a-InGaZnO₄ containing one V_O (cooling rate = 270 K/ps), 168-atom supercell, sample 2 by HISS (remark: a learned potential made the glass; not checked against measurements; corrected for the glass's own relaxation) => transition level below conduction band (+2/0, between each charge's most stable site) 0.04 eV